Simulation summary

wurtzite AlN (space group P63mc), Sn migration by the vacancy mechanism, path: the lowest for long-range travel within one plane, on Al's site, paired with a vacancy of Al, charge -2 by r2SCAN meta-GGA (remark: not checked against measurements) → migration barrier 2.71 eV
CdS (space group No. 216), γ-line for a rigid shift of 1/2[1-10] on the (111) plane, glide-type plane, not shuffle by r2SCAN meta-GGA → slip vector length 4.156 Å
freestanding (110)-oriented tetragonal ZrO2 (P42/nmc) thin film with a thickness of 6 cation layers, planes indexed using lattice constants 3.6, 3.6, 5.2 Å, surface oxygen replaced by NH, 1 on each face of the 26 Å² cell by r2SCAN+rVV10 (remark: not checked against measurements; it may have no barrier to the lower form; only metastable) → polar displacement of the cations relative to the anions in the film's middle (in-plane magnitude) 0.032 Å, polar displacement of the cations relative to the anions in the film's middle (out-of-plane magnitude) 0.000 Å
borophosphosilicate glass (Si28B6P4O75, B:P:Si = 3:2:14), reaction B-O + HCl → B-Cl + H-O of one molecule with one B-O bond, for cleavage of an individual 1.37 Å B–O bond chosen for a low-lying transition state, target B bearing 3 O, departing O shared by 1 B and 1 Si, bridging angle 118° by r2SCAN+rVV10 (remark: this method missed its lab check on reaction energies; the glass is a bond-switching model; the attacked bond doesn't fully break) → reaction energy (from the free gas and the empty glass, negative if favourable) 0.38 eV
low quartz (SiO2), F–Sn complex (F(i)–Sn(Si)), charge -1, atom: O with 1 Si at 1.59 Å and 1 Sn at 1.96 Å, 2.0 Å from the defect by PBEsol ΔSCF on r2SCAN geometries (remark: such values missed their lab check) → core-level O 1s binding-energy shift (relative to the perfect crystal) -2.18 eV
amorphous-phase InGaZnO4, O atom (bonded to 2 In, 1 Ga and 1 Zn; 3.47 Å from the defect) at interstitial H (charge +1; as a hydroxyl; nearest metals Zn at 2.2 Å, Ga at 2.3 Å, In at 2.4 Å, In at 2.6 Å and Zn at 2.7 Å) by HSE06 on r2SCAN geometries (remark: such values missed their lab check; a learned potential made the glass) → quadrupole coupling C_Q of ¹⁷O -1.68 MHz
the gas-phase dissociative electron attachment e⁻ + AlMe(SH) → AlMe + SH⁻ by B2GP-PLYP-D3(BJ)//ωB97X-D3(BJ) (remark: not checked against measurements) → thermochemical threshold energy at 0 K 0.40 eV
the gas-phase dissociative ionization e⁻ + ReO(OMe) → Re(OMe) + O⁺ + 2 e⁻ by ωB97M-V//ωB97X-D3(BJ) (remark: not checked against measurements) → thermochemical threshold energy at 0 K 20.69 eV
otherwise Cl-terminated Si(001)-2×1, band of the Si-Cl stretch of Cl bonded to Si (one mode per cell) at the reacting site after the step AsCl3(g) → AsCl2* + Cl* (at the two atoms of one dimer (bare Si and bare Si)), cell covering 2.4 square nanometres by rev-vdW-DF2 (remark: the product may have lower forms) → mean length of the stretching bonds 2.073 Å
zinc-blende ZnS(110), with one H2S for each top Zn, a third of them split into SH and H, etch step *Zn + *SH + HBr(g) → *Zn-Br + H2S(g) (HBr turning SH into H2S), 1.22 nm² cell by r2SCAN+rVV10 (remark: the reference surface relaxed to a lower form; the saddle covers only part of the step) → zero-point correction to the activation barrier (from an intermediate) 0.01 eV, zero-point correction to the transition-state energy (relative to the separated reactants) 0.07 eV
zero-bias MIM junction of FE Hf0.5Zr0.5O2(001) (Pca2_1) with W(110) on both sides, 8 cation planes thick, ordered alloy, bcc W strained to fit the film, abrupt single-domain model, polarization counted from cubic fluorite, with 1/2 O added and 1/2 H added for each outermost cation at its top interface, polarized toward the top interface by LDA on r2SCAN+rVV10 geometries (remark: not checked against measurements) → shift of the top interface's electron barrier from the stoichiometric interface's -0.21 eV
gaseous C2H5F, name: fluoroethane by binary-encounter-Bethe (BEB) theory on Hartree-Fock orbitals with an ωB97M-V threshold (remark: not checked against measurements; its ionization threshold is unsure) → total electron-impact ionization cross section at 200 eV 5.17 Å², total electron-impact ionization cross section at 500 eV 3.19 Å², total electron-impact ionization cross section at 1000 eV 1.97 Å²
freestanding (011)-oriented Hf0.5Zr0.5O2 thin film 12 cation layers thick, cut from the ferroelectric orthorhombic Pca2_1 phase, polar axis along c, alternating Hf and Zr planes, 3 H2O adsorbed on each surface and 1 H⁺ transferred from the positive to the negative surface per 37 Å² cell by r2SCAN on r2SCAN+rVV10 geometries (remark: not checked against measurements; rough, as the bare film leaves this phase) → energy change from the bare film (per cell, taking up H2O, negative if favorable) -7.761 eV
4L WS2 (AbA/BcB/CaC/AbA), registry given bottom first, anions in caps, applied Ez = D/ε0 with z pointing up, frozen ions, vacuum potential offset is upper side minus lower side, applied ramp subtracted by r2SCAN+rVV10 (remark: not checked against measurements) → electrostatic potential step at 2 V/nm 3920.3 mV
[Co(NH3)5(H2O)]²⁺ + NH3 ⇌ [Co(NH3)6]²⁺ + H2O in water by ωB97M-V/SMD//B3LYP-D4 with no outer waters (remark: this method missed its lab check; the method's mean absolute error on like measurements is 8.1 log units) → log10 of the binding constant at 25 °C 1.7, standard Gibbs energy of reaction at 25 °C -9.5 kJ/mol
Al7InN8 (space group No. 8), Co substitutional on In, ordered phase of the alloy by HSE06 hybrid DFT (remark: this method missed its lab check on levels) → emission width at 300 K (electron capture at charge 0) 0.58 eV